1. Al1 N1, point defect $\mathrm{Zn_{Al}}$, charge 0, spin 1/2, about C3v symmetry, nucleus: Al with 4 N at 1.87 to 1.90 Å, 1.9 Å from the atom with the most spin, mean of 3 alike: r2SCAN on HSE06 geometries (remark: the isotropic part lacks core polarization) a$_{iso}$(²⁷Al) -21.6 MHz, axial part b of the aluminum-27 hyperfine interaction (A∥ = A$_{iso}$ + 2b) 0.71 MHz
2. alpha-Al$_{2}$O$_{3}$ in R$\bar{3}$c, #167, point defect $\mathrm{Mo_{Al}}$, charge 0, spin 3/2, about C3 symmetry, nucleus: Al with 6 O at 1.84 to 1.98 Å, 3.53 Å from the atom with the most spin, mean of 3 alike: HSE (remark: the isotropic part lacks core polarization) a$_{iso}$(²⁷Al) 4.23 MHz, axial part b of the aluminum-27 hyperfine interaction (A∥ = A$_{iso}$ + 2b) 0.61 MHz